r2SCAN+rVV10 gives SiHCl<sub>3</sub> on hydroxyl-covered wurtzite ZnO(0001), bridging OH density 5.6 nm⁻² (undissociated, 0.92 molecules/nm²) (remark: the slab has an unscreened polarization field; at best metastable, as a reacted form is lower in r2SCAN+rVV10; a bond of the surface opens) a closest bonding distance of adsorbate Si to surface O of 1.71 Å, a d<sub>min</sub>(H···Cl) for O-H···Cl hydrogen bonds donated by the surface of 2.28 Å, a largest change in Si-Cl bond length on adsorption of 0.205 Å and a largest change in Si-H bond length on adsorption of 0.004 Å.